Q: What does transition-state theory on optB88-vdW//r2SCAN+rVV10 give for the reaction O-H* + Ta(NtBu)(NMe2)3 → O-Ta(NtBu)(NMe2)2* + HNMe2 (Ta(NtBu)(NMe2)3 = (tert-butylimido)tris(dimethylamido)tantalum) on a-SiO2 slab with 4.1 surface OH per nm² (lateral cell area 1.45 nm², under 10 Pa of gas) (remark: r2SCAN+rVV10 missed its lab check on sticking probabilities; a lower path may exist; one patch of a glass that a learned potential made; the saddle may be that of another motion; the slab has a lower form)?
A: The log10 of the net rate per site in s⁻¹ at 150 °C, ignoring competing reactions is 4.1, the log10 of the net rate per site in s⁻¹ at 250 °C, ignoring competing reactions is 4.1, the log10 of the net rate per site in s⁻¹ at 350 °C, ignoring competing reactions is 4.0 and the log10 of the net rate per site in s⁻¹ at 450 °C, ignoring competing reactions is 4.0.

Task: estimate the LAK + Boltzmann transport with a constant relaxation time result for ReTaSi (space group Ima2) (r2SCAN-relaxed structure, c < a < b) (remark: the same calculation in r2SCAN missed its lab check on Hall coefficients for a constant mean free path).
Answer: ordinary low-field Hall coefficient R_H for B ∥ a at 295 K (negative for electrons) 9.24 ×10⁻¹⁰ m³/C, ordinary low-field Hall coefficient R_H for B ∥ b at 295 K (negative for electrons) -14.2 ×10⁻¹⁰ m³/C, ordinary weak-field Hall coefficient at 295 K with the field along the c axis (negative for electron-like carriers) 4.20 ×10⁻¹⁰ m³/C and orientationally averaged weak-field ordinary Hall coefficient at 295 K -0.259 ×10⁻¹⁰ m³/C

Task: estimate the PBE0-D3(BJ) result for the gas-phase reaction AlCl2(NSi2H6) → AlCl2 + NSi2H6 (NSi2H6: disilylamido) (remark: not checked against measurements).
Answer: bond dissociation enthalpy at 298 K 445.0 kJ/mol and reaction entropy change at 298 K, 1 bar 188 J/(mol K)

Task: estimate the LAK on r2SCAN geometries result for an O atom (bonded to 1 In, 1 Ga and 1 Zn; 1.62 Å from the defect) at interstitial H (charge -1; as a hydroxyl; nearest metals In at 2.6 Å, Zn at 2.6 Å, Ga at 2.7 Å, In at 2.7 Å and In at 2.7 Å) in amorphous InGaZnO4 (remark: such values missed their lab check; a learned potential made the glass; metals trap two of the electrons, and in HSE06 such forms are almost never as stable as charge +1).
Answer: ¹⁷O NMR quadrupolar coupling parameter C_Q 4.03 MHz

Q: What does HSE06-D3(BJ)//r2SCAN+rVV10 give for an inhibitor layer of 1,3-dimethylimidazol-2-ylidene (bound by IMe → IMe*) on amorphous Al2O3 with 7.2 OH per nm² (1.11 nm² cell) (remark: r2SCAN+rVV10 missed its lab check on layers' densities and losses; one more molecule would fit; one patch of a glass that a learned potential made; the slab has a lower form)?
A: The reaction energy per added molecule from 0 to 0.9 per nm² is -1.88 eV and the reaction energy per added molecule from 0.9 to 1.8 per nm² is -0.74 eV.

Task: estimate the r2SCAN+rVV10 result for a free-standing (101) film of 4 cation layers cut from polar orthorhombic (Pca21) HfO2 (polar axis c, 1×2 cell, with 1 × (O²⁻ added on the positive face and O²⁻ taken off on the negative face) per 73 Å² cell) (remark: not checked against measurements; it may have no barrier to the lower form; only metastable).
Answer: film-center polar displacement along the bulk polar direction divided by the bulk polar displacement 124 %, magnitude of the lateral cation–anion polar displacement at the film's mid-thickness 0.224 Å and u_cation − u_anion at the slab center, projected on the normal pointing to the positive face 0.282 Å

Q: What does transition-state theory on optB88-vdW//r2SCAN+rVV10 give for (cyclopentadienyl)tris(dimethylamido)hafnium adsorbed on a full inhibitor layer of butanoic acid (bound by nPrCOOH → C4H7O2* + ½ H2; 6.3 per nm²), less one molecule per cell, on bare Ru(0001) surface (A = 1.57 nm² per cell) (remark: not checked against measurements; with estimated vibrations)?
A: The log10 of the rate coefficient for molecular desorption in s⁻¹ at 150 °C is 10.5 and the log10 of the rate coefficient for molecular desorption in s⁻¹ at 250 °C is 12.2.

Task: estimate the rev-vdW-DF2 on r2SCAN+rVV10 geometries result for one H2O molecule in silicon-rich hydrogenated amorphous silicon nitride (SiN:H) with 13% H (modelled as Si52N56H16) (at one cell's lowest site, centred 1.98 Å from the nearest atom of the undisturbed glass, closest contact H to H 1.79 Å) (remark: not checked against measurements; the glass is a bond-switching model; for the intact gas, which may also react with the glass).
Answer: incorporation energy relative to the isolated gas species (negative if bound) -0.22 eV

Task: estimate the harmonic transition-state theory on optB88-vdW//rev-vdW-DF2 result for the decomposition of surface-bound SiHCl to surface-bound SiCl and hydrogen adatom on Co(0001) (remark: the same calculation in rev-vdW-DF2 missed its lab check on barriers; the path may rise further; only an estimate, as no saddle converged; further bonds break past the saddle).
Answer: log10 of the forward rate coefficient in s⁻¹ at 200 °C 9.1, log10 of the forward rate coefficient in s⁻¹ at 300 °C 9.8, log10 of the forward rate coefficient in s⁻¹ at 400 °C 10.3 and log10 of the reverse reaction rate per site in s⁻¹ at unit coverages and 300 °C 5.1

Task: estimate the r2SCAN on r2SCAN+rVV10 geometries result for a C atom (bonded to N and 2 C; C-N 1.38 Å, C-C 1.40 to 1.41 Å) of gaseous benzotriazole (isolated molecule).
Answer: ground-state q_Bader(C) 0.40 e and q_Bader(C) with the core hole (hole charge included) -0.82 e

Task: estimate the RPBE//PBE0-D3(BJ) result for the gas-phase reaction SiClF3 → SiF3 + Cl.
Answer: enthalpy of reaction at 298 K 443.4 kJ/mol

Task: estimate the r²SCAN result for the (20-21) twin boundary in WC-type MoP.
Answer: minimum Mo-Mo distance 2.99 Å, minimum Mo-P distance 2.35 Å and minimum P-P distance 2.15 Å

Task: estimate the GGA-PBEsol result for the band of the N-H stretch of weakly hydrogen-bonded NH bonded to two Si (one mode per cell) at the reacting site after the step N-H* + SiH2I2 → N-SiH2I* + HI on β-Si3N4(0001) with 6.0 NH2 and 6.0 NH per nm² (1.5 nm² cell) (remark: not checked against measurements; the product may have lower forms; rough, from few k-points).
Answer: per-cell infrared absorption intensity summed over x and y in the surface plane 82 km/mol

Q: What does optB88-vdW//r2SCAN+rVV10 give for the reaction SiH3(NSi2H6) → SiH3* + NSi2H6* on bare Cu(111) (0.88 nm² cell) (remark: not checked against measurements)?
A: The reaction energy from the separated reactants to the adsorbed products is -0.08 eV.

Q: What does GGA-PBEsol give for randomly distributed N interstitials in RhAl (rhodium aluminide) (space group Pm-3m) (c = 11.8/100 per lattice site) (remark: a cell changed shape, which a film might not allow; not fully relaxed)?
A: The RMS atomic displacement from lattice sites is 0.26 Å, the largest principal strain against the perfect crystal at equal volume (in any cell, uncertain by up to 2 points) is 5.8 %, the average CN (interstitial–Al) is 2.8 and the average CN (interstitial–Rh) is 2.5.

Task: estimate the r2SCAN+rVV10 result for HF adsorbed on GaAs(100)-(2×2), ending in As-S pairs (coverage 0.78 per nm², intact).
Answer: adsorbate net charge from Bader analysis -0.06 e and ΔE_vac on adsorption 0.04 eV

Q: What does transition-state theory with Eckart tunneling on ωB97M-V//ωB97X-D3(BJ) give for the gas-phase oxidative addition of H2 to Co(CH2CHCH2)(CO)2 to form CoH2(CH2CHCH2)(CO)2 (remark: this method missed its lab check on rates; may be far slower at low pressure)?
A: The log10(k_∞/k_coll) at 100 °C is -7.5, the log10(k_∞/k_coll) at 200 °C is -6.7, the log10(k_∞/k_coll) at 300 °C is -6.1 and the log10(k_∞/k_coll) at 400 °C is -5.7.

Task: estimate the ωB97M-V//PBE0-D3(BJ) result for gaseous Cu(OEt).
Answer: ground-state spin multiplicity, M = 2S + 1 1

Task: estimate the r2SCAN+rVV10 result for the reaction SiH2Cl* + H* → SiH2* + HCl(g) (elimination from an adsorbed fragment; the group's Cl leaves with the other site's H) at two neighbouring atoms of a step's edge (Si-SiH2Cl and Si-H) on Si(001)-(2×1) with SB steps lacking rebonded edge atoms and H passivation away from the reaction site (A = 4.73 nm² per surface cell).
Answer: d(Cl–H) at the TS (bond formed) 1.43 Å, d(Si–Cl) at the TS (bond cleaved) 3.82 Å, d(Si–H) at the TS (bond cleaved) 1.98 Å and lower bound on ν‡ (imaginary mode, absolute value) 37 cm⁻¹

Q: What does GGA-PBEsol give for wurtzite AlN containing 16.7 at.% indium relative to total cations ((0001) film, equibiaxial strain 0%, one SQS realization (Al40In8N48), single polarization domain) (remark: not checked against measurements)?
A: The C11 is 340 GPa, the C12 is 130 GPa, the C13 is 104 GPa, the C33 is 337 GPa and the C44 is 95 GPa.

Task: estimate the ωB97M-V/SMD//B3LYP-D4 with no outer waters result for the binding of the CH3S⁻ anion to [Cu(H2O)6]²⁺ yielding [Cu(CH3S)(H2O)4]⁺ + 2 H2O in water (ligand, in any protonation state: methanethiolate) (remark: this method missed its lab check; the method's mean absolute error on like measurements is 8.1 log units).
Answer: binding constant expressed as log10 K at 25 °C 20.6 and standard reaction Gibbs energy at 25 °C -117.5 kJ/mol

Task: estimate the ωB97M-V//ωB97X-D3(BJ) result for the gas-phase dissociative ionization e⁻ + C5F12 → n-C3F7⁺ + C2F5 + 2 e⁻ (parent molecule: perfluoropentane).
Answer: thermochemical threshold at 0 K 12.75 eV

Task: estimate the ωB97M-V/C-PCM//B3LYP-D4 result for Si(OSiH3)(OH)2–OSiH3 + H2O (aqueous Si–O cleavage assisted by HF, SiO2 cluster model) (extra explicit waters: 3, etchant: 1 M, mechanism: associative) (remark: this method missed its lab check).
Answer: Gibbs free energy of the reactant complex relative to the separated reactants at 25 °C 22.4 kJ/mol, Gibbs energy of activation Δ‡G for TS1 measured from the isolated reactants (formation of the Si-O bond, 25 °C) 64.6 kJ/mol, G(first intermediate, adduct) − G(separated reactants) at 25 °C 64.6 kJ/mol, relative Gibbs energy of TS2 (3 H transfers, 25 °C, separated reactants = 0) 98.1 kJ/mol, relative free energy at 25 °C of the adduct formed as the second intermediate, with the sum of the isolated reactants set to zero 91.5 kJ/mol and Int3 adduct free energy vs. free reactants (25 °C) 91.2 kJ/mol

Task: estimate the PBEsol on rescaled r2SCAN geometries result for a free-standing 0.67 nm thick (110) film of Rh (space group Fm-3m) (5 atomic layers, with 9.8 Cl atoms/nm² adsorbed in an ordered layer on the top face) (remark: functionals differ widely on its moments).
Answer: Fermi-level DOS normalized per conductor atom 1.97 states/(eV atom)